Calculated properties

diffusion of the interstitial B along the coincidence interface of tetragonal MoSi2(110) with Si-terminated 3C-SiC(111) (4:9 surface unit cells, twist angle 0.1°, in-plane strain in SiC of -2% and -2.3%) was studied in DFT (r2SCAN) (remark: this method missed its lab check; an idealized interface), where its migration energy barrier in the [1̄11] direction equals 1.93 eV, its in-plane diffusion barrier normal to [1̄11] equals 2.03 eV, its minimum migration barrier over directions, relative to the bulk value equals -0.22 eV and its migration barrier in the easiest direction minus the bulk's, plus the segregation energy equals -1.73 eV.

Within r2SCAN+rVV10, the etch step (*NH)SiF3 + HCl(g) → *NH2 + SiClF3(g) (HCl breaking the last Si-N back bond) on OH-terminated SiO₂(101) (α-cristobalite, single silanols, 4.9 OH nm⁻²) (1.63 nm² surface cell) (remark: the reference surface relaxed to a lower form; the saddle covers only a later part of the step) is found to have a ΔZPE‡ (relative to the adsorbed state) of 0.08 eV and a zero-point correction to the barrier measured from the separated reactants of 0.14 eV.

Within DD-r2SCAN, a Li interstitial defect adjacent to an Y dopant on a Hf site (Liᵢ–Y_Hf) in monoclinic HfO₂ (lowest-energy configuration for each charge state) (remark: not checked against measurements) is found to have a lowest principal value of the force dipole tensor at defect charge q = 0 (positive when it dilates the crystal) of 7.3 eV, a second-largest principal component of the elastic dipole tensor for charge state 0 (positive if the defect expands the lattice) of 10.5 eV and a highest principal component of the elastic dipole tensor, P_max (charge state 0, positive for expansion of the host) of 19.4 eV.

Within hybrid DFT (HSE06), Cr on La's site in hexagonal La2O3 (P-3m1) (charge -2, spin 5/2, about C1 symmetry, nucleus: O with 5 La at 2.42 to 2.80 Å, 3.0 Å from the atom with the most spin) (remark: this charge is never the stable one; the ground state is unsure) is found to have an a_iso(¹⁷O) of -5.57 MHz, a ¹⁷O dipolar hyperfine coupling T (A∥ = a_iso + 2T) of -1.33 MHz, a ¹⁷O CQ of 1.00 MHz, a ηQ of 0.42, a spin-up minus spin-down electron count in the atom's Voronoi cell of 0.060 electrons and a s-projected spin magnetization within the atom's PAW sphere of 0.003 electrons.

Within RPBE, a single Co adatom on Ta(110) with 0.25 ML Ti substituted into the top layer (remark: the same calculation in r2SCAN+rVV10 missed its lab check on metal adatoms; functionals disagree on its spin; the added element's arrangement is assumed) is found to have an adatom adsorption energy E_ads (gas-phase atom as zero, negative if bound) of -4.422 eV.

A Zn atom (bonded to 4 O; 3.91 Å from the defect) at an O vacancy holding two H (charge +2; as one H on metal and a hydroxyl; the missing O was bonded to 2 In and 2 Zn; nearest metals Zn at 1.9 Å, In at 2.2 Å, In at 2.5 Å, Zn at 2.6 Å and Ga at 3.3 Å) in amorphous In-Ga-Zn oxide (In:Ga:Zn = 1:1:2) was studied in DFT (r2SCAN) (remark: such values missed their lab check; a learned potential made the glass), where its ⁶⁷Zn quadrupole coupling constant (C_Q) equals 14.2 MHz and its asymmetry parameter η of the electric field gradient tensor equals 0.29.

Within r2SCAN+rVV10, a near-interface Ga dangling bond with three N back-bonds at SiO₂ on both polar faces of Al₀.₂₅Ga₀.₇₅N (0.6 Å into the Al0.25Ga0.75N from interface 1, the metal face, (0001), of Al0.25Ga0.75N against SiO2, total charge 0, reaction: among the atoms of Ga• + H2S, a step that breaks Ga-O and S-H and forms Al-S, Ga-O and O-H) (remark: one path at one site in one model; a more direct path may be much lower; not checked against measurements) is found to have an activation barrier in the forward direction of 1.07 eV and an Ea,rev of 1.23 eV.

the TiN/o-ZrO₂/TiN stack in short circuit ((001)-oriented Pca2_1 film, Ti-terminated (111) electrodes) (8 cation planes thick, rock-salt TiN strained to fit the film, abrupt single-domain model, polarization counted from cubic fluorite, with 1/2 O removed and 1/2 F added for each outermost cation at its top interface, polarized toward the top interface, at the interface that the polarization points away from) was studied in r2SCAN+rVV10 (remark: not checked against measurements), where its interplanar distance from the film's interfacial cation layer to the nearest electrode plane equals 2.79 Å, its Δz_buckling (first electrode layer) equals 0.17 Å, its electrode Bader charge (half nearest the interface) equals 5.98 e/nm², its mean QTAIM charge of the outermost O atoms in the film equals -1.41 e and its maximum vertical offset Δz of the film's O from its outermost cations (positive toward the electrode) equals 1.64 Å.

SiH₄* → SiH₃* + H* on CoSi(100) (Co/Si-terminated) with 1.3 nm⁻² of preadsorbed N,N'-diisopropylacetamidinate (1.56 nm² cell, iPr-amd: N,N'-diisopropylacetamidinate) was studied in r2SCAN+rVV10//rev-vdW-DF2 (remark: not checked against measurements; it may split as it lands; the slab's lower magnetic state isn't used), where its ΔrE for separately adsorbed species equals -0.58 eV.

Within rev-vdW-DF2, the elementary step (CH₃)₃CNH₂* ⟶ CH₃C(CH₂)(CH₃)NH₂* + H* on a Rh(111) surface precovered with hexafluoroacetylacetonate at 1.3 nm⁻² (1.57 nm² cell, hfac: hexafluoroacetylacetonate) (remark: this method missed its lab check on clean surfaces' barriers) is found to have a forward barrier Ea,fwd, referenced to the adsorbed reactant of 0.65 eV.

An In atom (with a share of the trapped electrons; neighbours O at 2.08, 2.13, 2.13 and 2.32 Å; H at 2.36 Å; nearest metal Ga at 2.78 Å; 2.23 Å from the defect) at an O vacancy with one H 2.2 Å away (charge -1; as H on metal; the missing O was bonded to 3 In and 1 Ga; the metals nearest to the vacant site are Ga at 1.6 Å, In at 2.2 Å, In at 2.5 Å, In at 2.5 Å and Ga at 3.4 Å) in amorphous In-Ga-Zn oxide (In:Ga:Zn = 2:1:2) was studied in DFT (r2SCAN) (remark: not checked against measurements; a learned potential made the glass; it may ionize in a larger cell; metals trap two of the electrons, and in HSE06 such forms are almost never as stable as charge +1; without the cell's charged background, about 0.2 eV higher per unit of positive charge; with the core hole its sign may differ), where its In 1s XPS binding energy shift (initial-state approximation) referenced to the mean of all In sites in the defect-free film equals 0.31 eV and its In 1s binding energy shift in the initial-state approximation, relative to the same atom without the defect equals 0.04 eV.

Within DFT (PBEsol), NbAl3 (I4/mmm) (D022 structure, under a constant hydrostatic pressure of 4 GPa) is found to have an a of 3.790 Å and a lattice parameter c of 8.485 Å.

gaseous SnF4(py) (name: tetrafluoro(pyridine)tin) was studied in G0W0@ωB97X-D3(BJ)//ωB97X-D3(BJ) (remark: not checked against measurements), where its ionization energy of occupied level 2, counted from the highest, degenerate levels grouped equals 12.0 eV, its ionization energy of occupied level 3, counted from the highest, degenerate levels grouped equals 12.6 eV, its ionization energy of occupied level 4, counted from the highest, degenerate levels grouped equals 13.7 eV, its ionization energy of occupied level 5, counted from the highest, degenerate levels grouped equals 14.0 eV, its ionization energy of occupied level 6, counted from the highest, degenerate levels grouped equals 14.3 eV and its ionization energy of occupied level 7, counted from the highest, degenerate levels grouped equals 14.4 eV.

CH₃CH₂OH* dissociation to CH₂CH₂OH* and H* on Ir(111) with 1.9 preadsorbed methylcyclopentadienyl groups per nm² (surface cell area 1.61 nm²) was studied in r2SCAN+rVV10//rev-vdW-DF2 (remark: the same calculation in rev-vdW-DF2 missed its lab check on clean surfaces' barriers; it binds differently on the clean surface; the clean surface's cell may differ in width), where its ΔEa,app (covered − clean), with gas-phase reference states equals 0.40 eV.

Within DFT (r2SCAN), Cd on Al's site at the Al core of the 30° Shockley partial in AlP (F-43m) (Burgers vector 1/6⟨112⟩, line along ⟨110⟩, glide plane (111), core structure: glide set, with its core atoms paired along the line, one defect per 15.5 Å of line) (remark: not checked against measurements) is found to have a Fermi level above the bulk VBM at which the defect in the bulk changes between charge states 0 and -1 of 0.22 eV.

Within DFT (r2SCAN), an Au dopant on a Ti site (Au_Ti) in tetragonal SrTiO₃ (I4/mcm, no. 140) (total magnetization (μB): 1 for q = 0, 0 for q = -1) (remark: one charge is never the lowest (negative U); depends on the cell's size; may include a distortion of the host itself; such values missed their lab check) is found to have an E_rel (q = 0, from the q = -1 geometry) of 1.03 eV, a Huang–Rhys factor in charge state 0, starting from the geometry of charge state -1 of 40, an effective mode energy in charge state 0, one-dimensional 0/-1 configuration coordinate of 20 meV, an E_rel (q = -1, from the q = 0 geometry) of 1.05 eV, a Huang–Rhys factor in charge state -1, starting from the geometry of charge state 0 of 40 and an effective mode energy in charge state -1, one-dimensional 0/-1 configuration coordinate of 20 meV.

N_O near the SiO₂/GaN polar-face interfaces (a-SiO₂/GaN(0001̄) N-face, interface 2, 6.0 Å into the a-SiO₂, site bonded to 2 Si) was studied in DFT (r2SCAN) (remark: one site in one model; the same calculation in HSE06 missed its lab check), where its disproportionation energy U_eff for 2 D^q → D^(q+1) + D^(q−1), q = 0 equals 2.37 eV.

An In atom (bonded to 6 O; 3.44 Å from the defect) at an O vacancy holding one H (charge -1; as H on metal; the missing O was bonded to 3 In and 1 Zn; nearest metals In at 2.1 Å, In at 2.1 Å, Zn at 2.2 Å, In at 2.6 Å and Zn at 3.7 Å) in amorphous In-Ga-Zn-O (In:Ga:Zn = 10:1:1) was studied in HSE06 on r2SCAN geometries (remark: such values missed their lab check, which had only other elements; a learned potential made the glass; it may ionize in a larger cell; metals trap two of the electrons, and in HSE06 such forms are almost never as stable as charge +1), where its ¹¹⁵In nuclear quadrupole coupling constant (C_Q) equals 163 MHz.

CH₃N(C)CH₂CNC* → CH₃N(C)CHCNC* + H* on Co(0001) was studied in harmonic transition-state theory on rev-vdW-DF2 (remark: this method missed its lab check on barriers), where its decadic logarithm of the forward rate coefficient in s⁻¹ at 200 °C equals 5.6, its decadic logarithm of the forward rate coefficient in s⁻¹ at 300 °C equals 6.8, its decadic logarithm of the forward rate coefficient in s⁻¹ at 400 °C equals 7.6 and its log10 of the site-normalized backward rate constant in s⁻¹ at unit coverages, 300 °C equals 3.9.

Within optB86b-vdW on r2SCAN geometries, solute K atoms in Ru₂Al₃ (I4/mmm, no. 139) (rich limits from the elemental reference phases or the onset of spontaneous vacancy formation, neglecting secondary compound phases) (remark: the same calculation in r2SCAN missed its lab check; this route is in doubt) is found to have an equilibrium activation energy for diffusion by the Al vacancy mechanism, relative to its most stable site (Ru-rich limit) of 2.77 eV and a Q (V_Al mechanism, equilibrium, Al-rich, from the most stable site) of 5.52 eV.

Within r2SCAN+rVV10 with HSE06 band edges, a Pt interstitial defect (Ptᵢ) in monoclinic As₂Se₃ (remark: a lower state may be missing; spin-orbit coupling matters here, and is left out; less sure for a partly filled d or f shell) is found to have a (2+/0) CTL above the VBM of 0.79 eV, a (2+/0) CTL below the CBM of 1.21 eV, a (0/2−) CTL above the VBM of 1.62 eV and a (0/2−) CTL below the CBM of 0.38 eV.

Nd-doped polar orthorhombic HfO₂ (Pca2₁) with Nd on 6.25% of cation sites and charge-compensating vacancies on 1.56% of O sites ((001) film, -2% biaxial strain, Hf₃₀Nd₂O₆₃ SQS cell, homogeneous polarization switching via the tetragonal phase) was studied in r2SCAN+rVV10 (remark: the tetragonal structure is distorted; 4f levels left out), where its volume per cation site at the transition state equals 32.88 Å^3 and its computed band-gap energy (at the transition state) equals 4.6 eV.

Within LC-ωPBE-D3(BJ)/SMD//B3LYP-D4, acid hydrolysis of the Si–N bond in the silicon nitride cluster model Si(NH₂)₂(OH)-NHSiH₃ by H₃O⁺ in aqueous solution (+1 explicit H2O, [etchant] = 1 M, associative route) (remark: this method missed its lab check; with so few waters the separated reactants lie too high, so the etchant seems too reactive) is found to have a Gibbs energy ΔG at 25 °C of the third intermediate (an adduct) referenced to infinitely separated reactants of -74.8 kJ/mol, a G_rel of the 4th TS (Si–N bond-breaking step, 25 °C, separated reactants as reference) of -52.6 kJ/mol and a Gibbs energy ΔG of the post-reactive complex relative to the reactants at infinite separation (25 °C) of -130.6 kJ/mol.

the aqueous cleavage of the Si-O bond of Si(C(CH3)3)(OH)2-OSiH3 (a cluster model of a low-k film or a silane's monolayer) by water (helped by H3PO4) (explicit solvation by 3 further H2O, 1 mol dm⁻³ etchant, by an associative mechanism) was studied in ωB97M-V/SMD//B3LYP-D4 (remark: this method missed its lab check; a structure keeps a stray imaginary mode), where its electronic energy of TS2 (Si-O bond cleavage and H transfer) relative to the separated reactants equals 40.3 kJ/mol.